Computed values

Compound, System, Method, Remark, out-of-plane electric field in the film (negative when opposite to the polarization) [MV/cm]
a shorted capacitor of polar (Pca21) HfO2 (001) between Mo(110) electrodes, "8 cation planes thick, bcc Mo strained to fit the film, abrupt single-domain model, polarization counted from cubic fluorite, with 1/2 N added for each outermost cation at its top interface, polarized toward the top interface", TASK on r2SCAN+rVV10 geometries, not checked against measurements, -0.2
a shorted capacitor of tetragonal (P4mm) PbZr0.5Ti0.5O3 (001) between Rh(001) electrodes, "17 cation planes thick, ending in PbO, ordered alloy, fcc Rh strained to fit the film, single domain", LDA on r2SCAN+rVV10 geometries, not checked against measurements; the electrode is strained by up to 6.0%; an interface reacted, 0.1
FE Hf0.5Zr0.5O2(111) (Pca2_1) between (111)-oriented platinum plates with no voltage across them, "6 cation planes thick, ordered alloy, fcc Pt strained to fit the film, abrupt single-domain model, polarization counted from cubic fluorite, with Y in place of all the outermost cations and 1/2 O removed for each outermost cation at its top interface, polarized toward the top interface", r2SCAN+rVV10, not checked against measurements; an electrode reconstructed, 2.3
a shorted capacitor of polar (Pca21) Hf0.5Zr0.5O2 (001) between Mo(110) electrodes, "8 cation planes thick, ordered alloy, bcc Mo strained to fit the film, abrupt single-domain model, polarization counted from cubic fluorite, with Mg in place of all the outermost cations and 1 O removed for each outermost cation at its top interface, polarized away from the top interface", RPBE on r2SCAN+rVV10 geometries, not checked against measurements; the film became distorted at an interface, -6.4
a shorted capacitor of polar (Pca21) Hf0.5Zr0.5O2 (001) between RuAl(110) electrodes, "8 cation planes thick, ordered alloy, CsCl-type RuAl strained to fit the film, abrupt single-domain model, polarization counted from cubic fluorite, with 1/2 N added for each outermost cation at its top interface, polarized toward the top interface", TASK on r2SCAN+rVV10 geometries, not checked against measurements, -1.4
orthorhombic (Pca2_1) HfO2(001) ferroelectric capacitor with Ti-terminated TiN(111) electrodes at zero bias, "8 cation layers, rock-salt TiN strained to match the film, abrupt interfaces, single domain, polarization referenced to cubic fluorite", LDA on r2SCAN+rVV10 geometries, not checked against measurements, 0.8
a shorted capacitor of wurtzite Al0.67Sc0.33N (0001) between Ti-ended TiN(111) electrodes, "8 cation planes thick, ordered alloy with zigzag chains of the rarer cation, rock-salt TiN strained to fit the film, single domain, with Y in place of all the outermost cations at its top interface, polarized away from the top interface", TASK on r2SCAN+rVV10 geometries, "not checked against measurements; the electrode is strained by up to 5.6%; carriers spilled into the film in r2SCAN+rVV10, so barriers and fields reflect a pinned band edge, not the interface", 16.8
orthorhombic (Pca2_1) Hf0.5Zr0.5O2(001) ferroelectric capacitor with O-terminated RuO2(100) electrodes at zero bias, "8 cation planes thick, ordered alloy, rutile RuO2 strained to fit the film, abrupt single-domain model, polarization counted from cubic fluorite, with 1/2 O added and 1/2 H added for each outermost cation at its top interface, polarized toward the top interface", PBEsol on r2SCAN+rVV10 geometries, not checked against measurements; sensitive to spin, 0.8
orthorhombic (Pca2_1) Hf0.5Zr0.5O2(001) ferroelectric capacitor with Ti-terminated TiN(111) electrodes at zero bias, "8-cation-plane film, ordered alloy, TiN (rock salt) strained in-plane to the film, abrupt interfaces, single domain, P referenced to cubic fluorite, Mo replacing the metal in the electrode's interfacial plane at the top interface, P pointing toward the top interface", TASK on r2SCAN+rVV10 geometries, not checked against measurements, 6.0
shorted metal-ferroelectric-metal structure of Pca2_1 Hf0.5Zr0.5O2(001) with W(110) as top and bottom electrodes, "8-cation-plane ordered-alloy film, bcc W electrodes strained to the film's in-plane lattice, abrupt monodomain model, P referenced to cubic fluorite, top electrode's interfacial plane replaced by Mo, polarization directed away from the top interface", TASK on r2SCAN+rVV10 geometries, not checked against measurements, 2.6
wurtzite Al0.86Sc0.14N(0001) capacitor with short-circuited Al(111) electrodes, "8 cation monolayers, chemically ordered with zigzag rows of the minor cation, single-domain state, abrupt contacts to fcc Al strained onto the film", TASK on r2SCAN+rVV10 geometries, not checked against measurements; an electrode reconstructed, 1.7
shorted metal-ferroelectric-metal structure of Pca2_1 HfO2(001) with Nb(110) as top and bottom electrodes, "monodomain film of 8 cation layers, body-centered cubic niobium strained to match it, abrupt interfaces, cubic fluorite as the nonpolar reference", TASK on r2SCAN+rVV10 geometries, not checked against measurements, 2.8
shorted metal-ferroelectric-metal structure of Pca2_1 HfO2(001) with Re(0001) as top and bottom electrodes, "monodomain layer 8 cation planes thick, abrupt junctions, hcp Re strained to be commensurate with it, P taken as the difference from cubic fluorite", RPBE on r2SCAN+rVV10 geometries, not checked against measurements; the electrode is strained by up to 5.3%, 7.3
a shorted capacitor of polar (Pca21) Hf0.5Zr0.5O2 (111) between Rh(111) electrodes, "6 cation planes thick, ordered alloy, fcc Rh strained to fit the film, abrupt single-domain model, polarization counted from cubic fluorite, with 1/2 O removed and 1/2 N added for each outermost cation at its top interface, polarized away from the top interface", r2SCAN+rVV10, not checked against measurements, 2.2
tetragonal (P4mm) PbZr0.5Ti0.5O3(001) sandwiched between short-circuited Pd(001) electrodes, "16 cation planes thick, ending in (Zr,Ti)O2 below and PbO above, ordered alloy, fcc Pd strained to fit the film, single domain, polarized away from the top interface", r2SCAN+rVV10, not checked against measurements; an interface reacted, -3.8